DFT results

pyrite-type MnSe2, (100) surface plane, outermost layer Se, subsurface Mn
functional: r²SCAN
surface formation energy: 0.35 J m⁻²

NbCoAs (space group Pnma), (210) surface, ending in As over Nb
functional: r²SCAN
surface formation energy: 1.60 J m⁻²